First-principles data

DFT-r2SCAN gives the Ga$_2$AsSb(001)/Rh$_2$Sn interface an interface energy of 0.07 J/m².